DFT results

Compound; Symmetry; System; Theory; Result
gold antimonide Au3Sb2; Ibam; (0 1 0) face, 5.7 Å film; DFT-r2SCAN; "average nearest-neighbor distance ⟨dNN⟩ 2.729 Å; film thickness (nucleus to nucleus) 3.405 Å; shortest interatomic distance 2.697 Å"
MgHfSb; P4/nmm; (001) surface, 22.0 Å film; DFT-r2SCAN; "average nearest-neighbor distance ⟨dNN⟩ 2.968 Å; film thickness (nucleus to nucleus) 19.31 Å; shortest interatomic distance 2.885 Å"
NiCu3 intermetallic; -; (001)-oriented slab, about 13 Å thick ({10-10} on the underlying hexagonal axes), with Ag for the outermost Cu; DFT-PBEsol; "average nearest-neighbor distance ⟨dNN⟩ 2.477 Å; z_max − z_min of the atomic positions 12.05 Å; distance from a substituted site to the nearest host atom in the film 2.615 Å"
RbCrVCl6; -; (11-20) film, about 9 Å thick, with Br for the outermost Cl; DFT-PBEsol; "average nearest-neighbor distance ⟨dNN⟩ 2.456 Å; z_max − z_min of the atomic positions 9.201 Å; distance from a substituted site to the nearest host atom in the film 2.393 Å"
Ti6CrGa5 intermetallic; Immm; (0 0 1) face, 18.0 Å film; DFT-r2SCAN; "average nearest-neighbor distance ⟨dNN⟩ 2.677 Å; film thickness (nucleus to nucleus) 16.13 Å; shortest interatomic distance 2.560 Å"
Co4Fe2CGe2; -; (101)-oriented slab, about 12 Å thick ({111} on the underlying cubic axes), with Rh for the outermost Co; DFT-PBEsol; "average nearest-neighbor distance ⟨dNN⟩ 1.997 Å; z_max − z_min of the atomic positions 11.37 Å; distance from a substituted site to the nearest host atom in the film 2.022 Å"
tungsten titanium oxide WTiO4; P2_1; (0 0 1) face, 10.1 Å film; DFT-r2SCAN; "average nearest-neighbor distance ⟨dNN⟩ 1.911 Å; film thickness (nucleus to nucleus) 12.14 Å; shortest interatomic distance 1.697 Å"
Mg3TaPd4 intermetallic; P4/mmm; (1 1 0) face, 4.1 Å film; DFT-r2SCAN; "average nearest-neighbor distance ⟨dNN⟩ 2.694 Å; film thickness (nucleus to nucleus) 2.447 Å; shortest interatomic distance 2.631 Å"
strontium orthosilicate(0 1 0) slab; Fddd; 5.1 Å film; DFT-HSE06; "average nearest-neighbor distance ⟨dNN⟩ 1.883 Å; film thickness (nucleus to nucleus) 4.203 Å; shortest interatomic distance 1.627 Å"
ZrCrB; P4/nmm; (001) surface, 20.1 Å film; DFT-r2SCAN; "average nearest-neighbor distance ⟨dNN⟩ 2.341 Å; film thickness (nucleus to nucleus) 18.24 Å; shortest interatomic distance 2.224 Å"
tantalum ruthenium germanide TaRu2Ge; I4/mmm; (1 0 0) face, 10.3 Å film; DFT-r2SCAN; "average nearest-neighbor distance ⟨dNN⟩ 2.625 Å; film thickness (nucleus to nucleus) 8.626 Å; shortest interatomic distance 2.580 Å"
TiTaMo3 intermetallic; Fmm2; (1 0 0) face, 9.5 Å film; DFT-r2SCAN; "average nearest-neighbor distance ⟨dNN⟩ 2.621 Å; film thickness (nucleus to nucleus) 7.927 Å; shortest interatomic distance 2.535 Å"
Ir4Co intermetallic; -; (0001)-oriented slab, about 11 Å thick ({111} on the underlying cubic axes), with Ru for the outermost Ir; DFT-PBEsol; "average nearest-neighbor distance ⟨dNN⟩ 2.603 Å; z_max − z_min of the atomic positions 8.386 Å; distance from a substituted site to the nearest host atom in the film 2.626 Å"
Ta7Mo intermetallic; R-3m; (11-20) face, 6.9 Å film; DFT-r2SCAN; "average nearest-neighbor distance ⟨dNN⟩ 2.756 Å; film thickness (nucleus to nucleus) 4.585 Å; shortest interatomic distance 2.726 Å"
B31 rhodium germanide(0 0 1) slab; -; 6.5 Å film; DFT-r2SCAN; "average nearest-neighbor distance ⟨dNN⟩ 2.436 Å; film thickness (nucleus to nucleus) 5.380 Å; shortest interatomic distance 2.431 Å"
Al2Ga2AsSb3(0 1 0) slab; Cm; 10.7 Å film; DFT-HSE06; "average nearest-neighbor distance ⟨dNN⟩ 2.547 Å; film thickness (nucleus to nucleus) 9.213 Å; shortest interatomic distance 2.422 Å"
MoWS3Se; Pm; nanosheet, 1 layer; rev-vdW-DF2; "average nearest-neighbor distance ⟨dNN⟩ 2.428 Å; z_max − z_min of the atomic positions 3.301 Å; a-axis length 3.202 Å; cell length b 5.537 Å"
Y2La2Ge2O(1 0 0) slab; I4/mmm; 4.5 Å film; DFT-r2SCAN; "average nearest-neighbor distance ⟨dNN⟩ 2.673 Å; film thickness (nucleus to nucleus) 3.562 Å; shortest interatomic distance 2.171 Å"
magnesium lead sulfide MgPb3S4; R-3m; (10-10) face, 5.8 Å film; DFT-r2SCAN; "average nearest-neighbor distance ⟨dNN⟩ 2.585 Å; film thickness (nucleus to nucleus) 6.768 Å; shortest interatomic distance 2.342 Å"
LaOsGe3; I4mm; (100) surface, 13.2 Å film; DFT-r2SCAN; "average nearest-neighbor distance ⟨dNN⟩ 2.569 Å; film thickness (nucleus to nucleus) 11.46 Å; shortest interatomic distance 2.367 Å"
PtPd5 intermetallic; P-6m2; (11-20) face, 4.1 Å film; DFT-r2SCAN; "average nearest-neighbor distance ⟨dNN⟩ 2.629 Å; film thickness (nucleus to nucleus) 2.640 Å; shortest interatomic distance 2.515 Å"
KIBr2(10-10) slab; R-3m; 9.1 Å film; DFT-HSE06; "average nearest-neighbor distance ⟨dNN⟩ 2.803 Å; film thickness (nucleus to nucleus) 9.733 Å; shortest interatomic distance 2.599 Å"
SrLa7; Immm; (100) surface, 9.2 Å film; DFT-r2SCAN; "average nearest-neighbor distance ⟨dNN⟩ 3.573 Å; film thickness (nucleus to nucleus) 8.292 Å; shortest interatomic distance 3.411 Å"
Hf4CuGa intermetallic; P4/mcc; (1 0 1) face, 8.1 Å film; DFT-r2SCAN; "average nearest-neighbor distance ⟨dNN⟩ 2.690 Å; film thickness (nucleus to nucleus) 6.578 Å; shortest interatomic distance 2.492 Å"
Pd2In3 intermetallic; P4/mbm; (1 0 0) face, 3.6 Å film; DFT-r2SCAN; "average nearest-neighbor distance ⟨dNN⟩ 2.657 Å; film thickness (nucleus to nucleus) 2.589 Å; shortest interatomic distance 2.600 Å"
tungsten molybdenum rhenium selenide WMo2ReSe8; Pm; nanosheet, 1 layer; r2SCAN+D3(BJ); "average nearest-neighbor distance ⟨dNN⟩ 2.514 Å; z_max − z_min of the atomic positions 3.304 Å; a-axis length 3.363 Å; cell length b 11.46 Å"
Co4Pd2Ni intermetallic; R3m; (11-20) face, 6.4 Å film; DFT-PBEsol; "average nearest-neighbor distance ⟨dNN⟩ 2.379 Å; film thickness (nucleus to nucleus) 5.533 Å; shortest interatomic distance 2.276 Å"
BaPd2P4; I4/mmm; (100) surface, 3.4 Å film; DFT-r2SCAN; "average nearest-neighbor distance ⟨dNN⟩ 2.414 Å; film thickness (nucleus to nucleus) 3.143 Å; shortest interatomic distance 2.208 Å"
titanium vanadium carbide TiV2C2; R-3m; (11-20) face, 7.3 Å film; DFT-r2SCAN; "average nearest-neighbor distance ⟨dNN⟩ 1.965 Å; film thickness (nucleus to nucleus) 5.916 Å; shortest interatomic distance 1.882 Å"
KVSe2; P63/mmc; (11-20) surface, 6.9 Å film; DFT-r2SCAN; "average nearest-neighbor distance ⟨dNN⟩ 2.610 Å; film thickness (nucleus to nucleus) 7.183 Å; shortest interatomic distance 2.309 Å"
bismuth selenoiodide(0 1 0) slab; Pnma; 4.2 Å film; DFT-r2SCAN; "average nearest-neighbor distance ⟨dNN⟩ 2.737 Å; film thickness (nucleus to nucleus) 2.923 Å; shortest interatomic distance 2.648 Å"
YNi2Cu4 intermetallic; -; (101)-oriented slab, about 8 Å thick (on the ordered crystal's own axes), with Ag for the outermost Cu; DFT-PBEsol; "average nearest-neighbor distance ⟨dNN⟩ 2.432 Å; z_max − z_min of the atomic positions 6.887 Å; distance from a substituted site to the nearest host atom in the film 2.543 Å"